DFT results

theta-Al₂O₃, Mg dopant on an Al site complexed with a Hf dopant on an Al site, lowest-energy structure taken separately for each charge by HSE06 (remark: not checked against measurements) => change in formation energy at a hydrostatic volume change of -1.5% (charge 0) 305 meV, change in formation energy at a hydrostatic volume change of +1.5% (charge 0) -300 meV, change in formation energy at -2% biaxial strain in the (001) plane (charge 0) 593 meV, change in formation energy at +2% biaxial strain in the (001) plane (charge 0) -618 meV, change in formation energy at -1% strain under uniaxial stress along [100] (charge 0) 74 meV, change in formation energy at +1% strain under uniaxial stress along [100] (charge 0) -75 meV